| crystal | system | theory | remark | result |
|---|---|---|---|---|
| Si(100)-2×1 with the dangling bond of every dimer atom saturated by one Cl | etch step Cl2(g) → Cl (on the site's neighbour Si) + Cl (on the site's own Si), with the surface's Si-Si parted (the first reaction of Cl2 near the Si-O back bond of (*O)(*Si)(*SiCl)SiCl; O inserted in one of its back bonds), supercell cross-section 1.18 nm² | r2SCAN+rVV10 | not checked against measurements | reactant adsorption energy (negative if bound) -0.21 eV; E_rxn (product minus isolated reactants) -2.37 eV |
| a-SiO2 with 4.1 OH/nm² | etch step (*O)SiF3 + H2O(g) → *OH + SiF3(OH)(g) (H2O breaking the last Si-O back bond; once the site has reacted with 2 HF), site with one Si atom initially bonded to three F (1.57, 1.57, 1.57 Å) and one O (1.59 Å), 1.45 nm² surface cell | RPBE//r2SCAN+rVV10 | not checked against measurements; one patch of a glass that a learned potential made; one site of one small amorphous model; the surface is metastable, as it has a lower form | adsorption energy before reaction (negative if bound) -0.47 eV; energy of reaction between the separated reactants and the separated products -0.02 eV; ΔE (separated reactants → separated products, best site) 0.10 eV; reaction energy from the separated reactants to the adsorbed products, before desorption -0.13 eV; energy to desorb the gaseous product 0.11 eV |